formula, space group, theory, result
monoclinic EuRbAsSe3 (11-1) surface, "P21/c, No. 14", r2SCAN+rVV10, surface energy 0.39 J/m²
Hf3TiN2, Pm, r²SCAN, density 11.60 g/cm³; cohesive energy 6.91 eV/atom; states at Fermi level 0.41 per eV per atom